Computed values

Calculations on an O atom (neighbours Ga at 1.85 Å (which has 4 O), Ga at 1.91 Å (5 O), Ga at 1.92 Å (4 O)) in low-density amorphous InGaZnO<sub>4</sub> (5.24 g/cm³) (pristine, quenched model 2) with r²SCAN (remark: not checked against measurements; a learned potential made the glass) yield an initial-state contribution to the O 1s binding energy shift from the average over O atoms in the defect-free film of 0.47 eV.